DFT results

Compound & Case & Theory & Remark & Initial-state O 1s core-level shift (CLS) from the mean O binding energy in the defect-free film [eV] & O 1s binding energy shift in the initial-state approximation, relative to the same atom without the defect [eV] \\
\hline
amorphous InGaZnO4 (cooled at 3 K/ps) & O atom (bonded to 2 In, 1 Ga and 1 Zn; 2.45 Å from the defect) at an O vacancy (charge +2; the missing O was bonded to 2 In and 2 Ga; nearest metals Ga at 2.0 Å, Ga at 2.3 Å, In at 2.5 Å, In at 2.5 Å and Ga at 3.0 Å) & r2SCAN & not checked against measurements; a learned potential made the glass; without the cell's charged background, about 0.2 eV higher per unit of positive charge; with the core hole its sign may differ & -0.13 & -0.19 \\
amorphous In-Ga-Zn-O (In:Ga:Zn = 2:1:1) & O atom (bonded to 2 In, 1 Ga and 1 Zn; 3.96 Å from the defect) at interstitial H (charge -1; as a hydroxyl; nearest metals Zn at 2.4 Å, Zn at 2.5 Å, In at 2.6 Å, In at 2.8 Å and In at 3.0 Å) & r2SCAN & not checked against measurements; a learned potential made the glass; metals trap two of the electrons, and in HSE06 such forms are almost never as stable as charge +1; without the cell's charged background, about 0.2 eV higher per unit of positive charge; with the core hole its sign may differ & 0.20 & -0.05 \\
amorphous In-Ga-Zn-O (In:Ga:Zn = 1:2:1) & O atom (bonded to 1 In, 1 Ga and 1 Zn; 3.28 Å from the defect) at an O vacancy holding one H (charge -1; as H on metal; the missing O was bonded to 1 In, 2 Ga and 1 Zn; nearest metals Ga at 1.8 Å, In at 2.0 Å, In at 2.2 Å, Zn at 2.5 Å and In at 3.2 Å) & r2SCAN & not checked against measurements; a learned potential made the glass; the structure isn't a minimum in HSE06; metals trap two of the electrons, and in HSE06 such forms are almost never as stable as charge +1; without the cell's charged background, about 0.2 eV higher per unit of positive charge; with the core hole its sign may differ & 0.04 & -0.12 \\